Simulation summary

compound	system	method	remark	mean octahedron–anion–octahedron bond angle [°]	greatest deviation of any interaxial angle from 90° [°]
perovskite CaTiO3 with 1 W for Ti and 1 Ca vacancy in 8 formula units	lowest arrangement found, stress-free, space group P1, pseudocubic axes a ≤ b ≤ c	LDA	not checked against measurements; the perovskite cell's tilts and polarity may come from its cation order	154.1	1.3